Calculated properties

At the HSE06@PBE level, HgK₂O₂ in No. 139 (-2% biaxial strain in the (110) plane) shows a calculated bandgap energy of 3.52 eV.

At the LDA level, SnF2 in P41212 (started as P41212) shows a calculated bandgap energy of 3.12 eV.

According to HSE06@PBE, Cd3SeTe2 in P3m1 (-3.6% uniaxial strain along [0001]) has a calculated bandgap energy of 1.15 eV.

According to GGA-PBEsol, VZrHfN₃ in No. 164 (P-3m1 order with 0% unlike pairs) has a calculated bandgap energy of 0.00 eV.

According to HSE06@PBE, a two-dimensional crystal of CdTeMoO₆ (+1% biaxial strain in its plane) has a calculated bandgap energy of 4.67 eV.

According to GGA-PBE, ordered ScIn₀.₅Ga₀.₅Se₃ in No. 146 (+1% biaxial strain in the (0001) plane) has a calculated bandgap energy of 0.27 eV.

At the r²SCAN level, phi-AgIn2 in I4/mcm shows a calculated bandgap energy of 0.00 eV. Experimentally, it has a band gap of 0 eV (C16, a metal, no gap).

At the PBE0 level, CuPt-ordered In₀.₅Ga₀.₅P in No. 160 shows a calculated bandgap energy of 2.21 eV. In the lab, In0.5Ga0.5P (R3m) shows a band gap of 1.85 eV (CuPt-ordered, 298 K, ordered alloy, smallest gap observed).